DFT results

## Al(CH3)3 on a clean InP(110) slab, not dissociated, surface concentration 0.68E14 cm-2
r2SCAN+rVV10 results
shortest bond from adsorbate Al to surface P: 2.50 Å
largest change in Al-C bond length on adsorption: 0.072 Å